Calculated properties

| compound | case | method | remark | Gibbs free energy of the first transition state (Si-O bond formation) relative to the separated reactants at 25 °C [kJ/mol] | Gibbs free energy of TS2 (Si–Cl bond cleavage with H transfer) relative to the separated reactants at 25 °C [kJ/mol] |
|---|---|---|---|---|---|
| wet-etch step in which aqueous H3O⁺ breaks the Si-Cl bond of Si(SiH3)3-Cl (a model cluster for silicon previously etched with a halogen) by acid hydrolysis | 2 extra explicit H2O, [etchant] = 1 M, associative pathway | ωB97M-V/C-PCM//B3LYP-D4 | this method missed its lab check; no saddle was found, so a constrained structure stands in for it; probably too high, as the hydronium must stay beside the bond | 91.9 | 95.2 |